- the gas-phase reaction Ge(OiPr)4 + H2O → Ge(OH)(OiPr)3 + iPrOH: transition-state theory on ωB97M(2)//PBE0-D3(BJ) (remark: not checked against measurements; the barrier from the reactants' complex may be much higher) log10(k′/s⁻¹), with k′ the pseudo-first-order rate constant at 100 Pa co-reactant and 200 °C -5.1, log10(k′/s⁻¹), with k′ the pseudo-first-order rate constant at 100 Pa co-reactant and 300 °C -3.9, log10(k′/s⁻¹), with k′ the pseudo-first-order rate constant at 100 Pa co-reactant and 400 °C -3.0